DFT results

clean Cu(111), ordered monolayer of the sulfonic acid C10H5F17O3S (R-SO3H → RSO3* + ½ H2, R = 1H,1H,2H,2H-perfluorodecyl), 3.64 molecules per nm², 2 per cell by rev-vdW-DF2 (remark: this kind of calculation missed its lab check) => monolayer height, measured from the uncoated surface's highest atom to the molecules' highest atom with H omitted 15.1 angstrom